First-principles data

According to DFT (LDA), LiRhAl2 intermetallic [Fm-3m] has an average DOS within approximately ±0.2 eV of the Fermi level of 0.362 states/eV per atom and a ⟨vF⟩ of 8.266 10⁵ m/s.
According to rSCAN, the titanium palladium germanide TiPdGe [P-62m] has an average DOS within approximately ±0.2 eV of the Fermi level of 0.484 states/eV per atom.
At the mBEEF level, Ti3MoIr2 [Cmmm] shows an average DOS within approximately ±0.2 eV of the Fermi level of 0.406 states/eV per atom.
According to optB86b-vdW, NbAu5 intermetallic [Cmmm] (remark: doubtful: the average over energy may be far from the value at the Fermi level itself, and can even change the other way) has an average DOS within approximately ±0.2 eV of the Fermi level of 0.879 states/eV per atom.
According to BLYP, CsCl-type LaZn [Pm-3m] has an average DOS within approximately ±0.2 eV of the Fermi level of 1.115 states/eV per atom and a ⟨vF⟩ of 3.800 10⁵ m/s.
According to M06-SX, BaRhSi2 [R-3m] has an average DOS within approximately ±0.2 eV of the Fermi level of 0.481 states/eV per atom and a ⟨vF⟩ of 6.473 10⁵ m/s.
According to optB88-vdW, TiNbS3Se [Cm] has an average DOS within approximately ±0.2 eV of the Fermi level of 0.472 states/eV per atom.
According to DFT-PBEsol, Sc2Ni2Ge [Immm] (+2% biaxial strain in the (010) plane) has an average DOS within approximately ±0.2 eV of the Fermi level of 0.752 states/eV per atom, an energy difference ΔE with respect to the unstrained lattice of 8.338 meV atom⁻¹ and an average in-plane stress (tensile positive) of 4.291 GPa.
At the vdW-DF-cx level, CaAl2La intermetallic [Fm-3m] shows an average DOS within approximately ±0.2 eV of the Fermi level of 0.721 states/eV per atom and a ⟨vF⟩ of 4.473 10⁵ m/s.
According to DFT-PBEsol, CuO (copper monoxide) [R3m] has an average DOS within approximately ±0.2 eV of the Fermi level of 1.157 states/eV per atom.
At the DFT (r2SCAN) level, the hafnium zirconium carbide HfZr2C2 [R-3m] shows an average DOS within approximately ±0.2 eV of the Fermi level of 0.412 states/eV per atom, a directionally averaged bare plasma frequency of 3.234 eV, a Drude ħω_p (ab-plane component) of 3.573 eV, a c-axis unscreened plasma energy of 2.417 eV, a ρ0λ averaged over transport directions of 20.52 10⁻¹⁶ Ω m² and an in-plane ρ0 × λ (⊥ c) of 16.95 10⁻¹⁶ Ω m².
At the HSEsol level, La2NiGa3 intermetallic [Pmm2] shows an average DOS within approximately ±0.2 eV of the Fermi level of 0.509 states/eV per atom.